Simulation summary

| compound | space group | functional | result |
|---|---|---|---|
| YSiSe3 | P2_1/c | r²SCAN+rVV10 | binding energy of a hydrogen-like acceptor 74.9 meV; orbital radius of a hydrogen-like acceptor 6.4 Å; static permittivity that screens a point charge 15.2 |
| InGeSe3 | P-31m | r²SCAN+rVV10 | binding energy of a hydrogen-like acceptor 111.1 meV; orbital radius of a hydrogen-like acceptor 4.8 Å; binding energy of a hydrogen-like donor 12.5 meV; orbital radius of a hydrogen-like donor 45.7 Å; static permittivity that screens a point charge 12.9 |
| DyBiSe3 | Pnma | r²SCAN+rVV10 | binding energy of a hydrogen-like acceptor 17.4 meV; orbital radius of a hydrogen-like acceptor 13.9 Å; static permittivity that screens a point charge 29.9 |